First-principles data

When a (100) slab of tetragonal Hf2RuGe2 [P4/mbm, no. 127] (9.6 Å thick) is calculated with MS-PBEl, the near-Fermi-level density of states (DOS, window half-width ≈ 0.2 eV) is 0.665 states/eV per atom.